First-principles data

* LaB4C4 in P-6m2, (0001)-plane biaxial strain: -1.2%: AM05 DOS within ~0.2 eV of EF 0.365 states/eV per atom
* RuPt3 in P4/nmm: PET-OMAD-S (machine-learned potential) V/N 14.6 Å3/atom
* Nb10PdPt in C2/m: PET-OMAD-S (machine-learned potential) bulk elastic modulus 171 GPa
* RuCoCu2Al2 in Fmm2: DFT (r2SCAN) DOS within ~0.2 eV of EF 0.393 states/eV per atom, spin polarization near EF -31.00 %, largest local spin magnetic moment μ_spin 1.963 μB
* Cs2Cu2ZrTe4 in C222: PET-OMat-S (machine-learned potential) bulk elastic modulus 21 GPa
* MgCu2GeSe4 in I-42m: N12 V/N 22.4 Å3/atom
* In8P4As3Sb in P3m1: DFT (r2SCAN) V/N 27.9 Å3/atom
* W6IrRh in Pm-3: rev-vdW-DF2 V/N 15.5 Å3/atom
* Sr2NiTaO6 in Fm-3m: WC magnetization M 0.10 μB per atom
* Y2C electride in R-3m, +1.5% biaxial strain in the (10-10) plane: DFT (PBEsol) DOS within ~0.2 eV of EF 0.925 states/eV per atom, Fermi velocity averaged over the Fermi surface 2.324 10⁵ m/s, E_strain 3.627 meV atom⁻¹, mean biaxial stress (tension positive) 1.759 GPa
* Cr5Ru3 in Cmmm, in the Cr5Fe3 lattice: rVV10 DOS within ~0.2 eV of EF 0.998 states/eV per atom
* sodium hexafluoroantimonate in Fm-3m: WC (remark: doubtful) directionally averaged hole effective mass (harmonic mean) 5.577 m0
* MoIr3 in P63/mmc, +3% uniaxial strain along [1-100]: DFT (r2SCAN) DOS within ~0.2 eV of EF 0.606 states/eV per atom, E_strain 19.80 meV atom⁻¹, uniaxial stress (tension positive) 14.50 GPa
* TiZnBi in I4/mmm: DFT (LDA) (remark: doubtful: it includes the strain energy of another functional's geometry) formation energy per atom -0.19 eV/atom
* CsRbPb2Br6 in P4/mmm, +3.6% shear strain between [110] and [001]: hybrid DFT (HSE06) calculated minimum direct band gap 2.261 eV, E_strain 0.710 meV atom⁻¹, τ_shear 0.150 GPa
* rock-salt yttrium monotelluride in Fm-3m: rSCAN DOS within ~0.2 eV of EF 0.571 states/eV per atom, Fermi velocity averaged over the Fermi surface 8.000 10⁵ m/s